Calculated properties

* gaseous CO, name: carbon monoxide: ωB97X-D3(BJ) C-O distance 1.126 Å